At the r2SCAN level, Ca₆AuSiN₂ (Fm-3m) shows a K0 of 61 GPa.